Compound	Space group	Theory	Remark	Energy of mixing from Ba2MgMoO6 and Sr2MgMoO6 in the Fm-3m structure [meV/atom]
cubic MoMgSrBaO6	F-43m	r2SCAN meta-GGA	doubtful: the cell and its end members may not have kept one structure	7.534